r2SCAN meta-GGA run on H added to a threefold-coordinated C atom (bonded to three Si) near the 4H-SiC(11-20)–SiO2 interface, 0.9 Å deep in the 4H-SiC, measured from interface 1 (remark: one site in one model; a lower structure may be missing; the same calculation in HSE06 missed its lab check) finished: binding energy (positive if bound) relative to interstitial H 6.8 Å into the 4H-SiC (Fermi level at the VBM of 4H-SiC) = 3.11 eV, binding energy (positive if bound) relative to interstitial H 6.8 Å into the 4H-SiC (Fermi level at mid-gap of 4H-SiC) = 4.41 eV, binding energy (positive if bound) relative to interstitial H 6.8 Å into the 4H-SiC (Fermi level at the CBM of 4H-SiC) = 2.19 eV